Computed values

* InGaZnO4 quenched into the amorphous state at 3 K ps⁻¹, In atom (bonded to 5 O at 2.04 to 2.43 Å), defect-free, melt-quenched sample 2: HSE06 on r2SCAN geometries (remark: such values missed their lab check, which had only other elements; a learned potential made the glass) quadrupole coupling C_Q of ¹¹⁵In 239 MHz
* wurtzite GaN with Zn on 4.17% of the cation sites and Ta on 2.08% of the cation sites, stress-free, one quasi-random Ga45Zn2TaN48 cell, single domain: r2SCAN+rVV10 (remark: not checked against measurements) elastic constant C11 352 GPa, elastic constant C12 136 GPa, elastic constant C13 101 GPa, elastic constant C33 385 GPa, elastic constant C44 93 GPa
* CH3CHCH2* → CH3CHCH* + H* on the Al-terminated RuAl(100) surface: RPBE//rev-vdW-DF2 (remark: not checked against measurements) reaction energy (each species adsorbed separately) 0.24 eV
* otherwise H-covered 4H-SiC(11-20), reaction NH2* → NH2(g) (desorption of a radical) at a surface Si atom, a neighbouring C bears H, 1.07 nm² cell: ωB97M-V//r2SCAN+rVV10 (remark: not checked against measurements) desorption energy 4.86 eV
* the gas-phase reaction Sb(vinyl)3 → SbH(vinyl)2 + C2H2: transition-state theory on PBE0-D3(BJ) (remark: not checked against measurements) log10 of the high-pressure rate constant in s⁻¹ (200 °C) -19.1, log10 of the high-pressure rate constant in s⁻¹ (300 °C) -13.3, log10 of the high-pressure rate constant in s⁻¹ (400 °C) -9.2
* TiO2 (anatase, 8 f.u.) with 4 of the Ti sites occupied by La and 2 of the O sites vacant, stress-free P21/c cell, most stable atomic arrangement found: DFT (LDA) (remark: not checked against measurements; the anatase cell is probably only metastable; the anatase cell is partly reconstructed) calculated band gap 4.14 eV
* B2 AlNi, iron substitutional on nickel (FeNi): RPBE (remark: not checked against measurements) relaxation volume -0.1 Å³, local moment on the solute 1.0 μB, change in the total moment from the defect 1.2 μB, slope of the formation energy with tensile biaxial strain in the (001) plane 1 meV/%, slope of the formation energy with tensile strain under uniaxial stress along [100] 0 meV/%
* a Si dangling bond (backed by three Si) near the interface of HfO2 on Si(001), 0.7 Å into the Si from interface 2, the lower (001) face of Si against HfO2, total charge +1, reaction: Si-H + H on an anion → bare Si + H2: HISS (remark: one path at one site in one model; may include a change elsewhere in the stack; the same calculation in HSE06 missed its lab check) forward barrier 2.09 eV, reverse barrier 0.15 eV, reaction energy (final less initial state) 1.94 eV
* reaction of HF(aq) with the silicon nitride model cage Si4(NH)6 that breaks the Si–N bond of Si(NH2)-NH at one corner (remaining corners terminated with H), direct reaction in 1 M etchant without forming an adduct, 3 extra explicit solvent waters: PBE0-D3(BJ)/SMD//B3LYP-D4 (remark: this method missed its lab check; the change with temperature is unreliable; ωB97M-V's Si-N barriers are far below those from measured etch rates) log10 of the Eyring rate per bond in s⁻¹ (80 °C, 1 mol/L of etchant) 9.7
* reaction Ru(EtCp)2* → Ru(cyclo[C(CH2CH3)CCHCHCH])(EtCp)* + H* on Ru(10-15): r2SCAN+rVV10//rev-vdW-DF2 (remark: this method puts whole depositions too far uphill) reaction energy (each species adsorbed separately) -2.35 eV
* β-N4Si3 (space group #176), gold interstitial (Au_{i}), total magnetic moment 1 μB for q = -2 and 0 μB for q = -3: HISS (remark: one charge is never the lowest (negative U); such values missed their lab check) emission width at 0 K (hole capture at charge -3) 0.64 eV
* Sr-substituted m-phase HfO2 (P21/c) with a Sr cation fraction of 3.12% and a compensating O-vacancy fraction of 1.56%, polar-phase (111) in-plane lattice, ε∥ = +2%, this phase in its lowest-energy epitaxial orientation, single quasirandom Hf31SrO63 supercell: r2SCAN+rVV10 (remark: not checked against measurements) mean static permittivity (at fixed strain) 18.4, static permittivity normal to the film (at fixed strain, with its long axis at about 55° to the film's normal, its twofold axis at about 55° to the film's normal and the normal within its obtuse angle) 19.5, mean optical permittivity 4.66, lowest principal static permittivity (at fixed strain) 15.6, middle principal static permittivity (at fixed strain) 19.5, highest principal static permittivity (at fixed strain) 20.0
* amorphous SiO2 surface at a coverage of 4.1 OH per nm², Si atom (in C6H14NSi; bonded to N and 2 C, and to O of the surface) of the adsorbed product of the step O-H* + SiMe3(NC4H8) → O-SiMe2(NC4H8)* + CH4, at a coverage of 0.69/nm²: r2SCAN ΔSCF on r2SCAN+rVV10 geometries (remark: not checked against measurements; one small patch, and a learned potential made the glass; the surface is metastable, as it has a lower form; the product may have lower forms) core-level Si 2p3/2 binding-energy shift (relative to Si bonded to N and 3 C in gaseous SiMe3(NC4H8)) 1.32 eV, initial-state part of the Si 2p3/2 shift (relative to Si bonded to N and 3 C in gaseous SiMe3(NC4H8)) 1.77 eV, final-state (screening) part of the Si 2p3/2 shift (relative to Si bonded to N and 3 C in gaseous SiMe3(NC4H8)) -0.45 eV
* gaseous MnOBr⁺, sextet, rearranged, cation of: bromooxomanganese: ωB97X-D3(BJ) harmonic wavenumber (mode 1 of 3 in ascending order) 171 cm-1, harmonic wavenumber (mode 2 of 3 in ascending order) 624 cm-1, harmonic wavenumber (mode 3 of 3 in ascending order) 651 cm-1
* c-BN, oxygen-vacancy pair (ON–VB), charge -2, atom: O with 3 B at 1.52 Å, part of the defect: r2SCAN ΔSCF (remark: such values missed their lab check) core-level O 1s binding-energy shift (relative to O on N's site at charge +1) -2.85 eV, initial-state part of the O 1s shift (relative to O on N's site at charge +1) -3.42 eV, final-state (screening) part of the O 1s shift (relative to O on N's site at charge +1) 0.57 eV
* amorphous 3:1:1 indium-gallium-zinc oxide, O atom (bonded to 2 In and 1 Ga; 3.98 Å from the defect) at an O vacancy holding one H (charge -1; as H on metal; the missing O was bonded to 3 In and 1 Ga; nearest metals Ga at 1.4 Å, In at 2.0 Å, In at 2.5 Å, In at 3.6 Å and Ga at 3.9 Å): LAK on r2SCAN geometries (remark: such values missed their lab check; a learned potential made the glass; metals trap two of the electrons, and in HSE06 such forms are almost never as stable as charge +1) quadrupole coupling C_Q of ¹⁷O -2.82 MHz
* entrance-channel complex of the gas-phase HfCl4 + Si(OH)2(OSiH3)2 → Hf(OSi(OH)(OSiH3)2)Cl3 + HCl reaction, singlet; second reactant: a molecular model of a geminal silanol; surface modeled: silica: ωB97X-D3(BJ) entropy at 298 K and 1 bar relative to the separated reactants -208.5 J/(mol K), Hf-O distance (additional bond between the two reactants) 2.37 Å, Hf-O Mayer bond order (additional bond between the two reactants) 0.30, total Hirshfeld charge on the first reactant's atoms -0.28 e
* In2Se3 monolayer (α-In2Se3 type), at -2% biaxial strain, uniform polarization reversal at fixed lattice, starting with the fourfold metal below and sixfold above, s is the path length over all atoms: r2SCAN+rVV10 (remark: not checked against measurements) height of the middle anion above the metals' mean at s = 0.4 Å 0.38 Å, height of the middle anion above the metals' mean at s = 0.76 Å 0.35 Å, height of the middle anion above the metals' mean at s = 1.15 Å 0.29 Å, height of the middle anion above the metals' mean at s = 1.59 Å 0.20 Å, height of the middle anion above the metals' mean at s = 1.98 Å 0.11 Å, height of the middle anion above the metals' mean at s = 2.5 Å 0.00 Å
* Mg on W's site in free-standing monolayer 2H-WSe2: r2SCAN+rVV10 (remark: not checked against measurements) formation energy when neutral (from hcp Mg and bcc W) 2.35 eV
* elementary step CH3CCH* + * → CH3CC* + H* on Mo(111): optB88-vdW//rev-vdW-DF2 (remark: the same calculation in rev-vdW-DF2 missed its lab check) activation barrier from the adsorbed reactant 0.58 eV, energy of the transition state relative to the gas-phase reactant -2.38 eV
* dissociative electron attachment to gas-phase WF3(NH2) forming NH2⁻ and WF3: B2GP-PLYP-D3(BJ)//ωB97X-D3(BJ) (remark: not checked against measurements; a ground state's spin is unsure) thermochemical threshold energy at 0 K 3.19 eV
* MoP (space group P-6m2), free-standing 1.11 nm thick (0001) film, 7 atomic layers, both faces Mo-terminated: PBEsol on rescaled r2SCAN geometries (remark: this method missed its lab check on elements' work functions) work function 4.15 eV
* polar orthorhombic (Pca21) ZrO2, (011) film at +3% biaxial strain: DFT-PBEsol (remark: not checked against measurements) mean static permittivity (at fixed strain) 30.6, static permittivity normal to the film (at fixed strain) 31.6, mean optical permittivity 5.49, static permittivity along the long axis a (at fixed strain) 24.4, static permittivity along b (at fixed strain) 33.2, static permittivity along the polar axis c (at fixed strain) 34.2
* wurtzite AlN with As on 4.17% of the anion sites, stress-free, Al48N46As2 cell: r2SCAN+rVV10 static permittivity perpendicular to c (at fixed strain) 8.19, static permittivity along c (at fixed strain) 9.93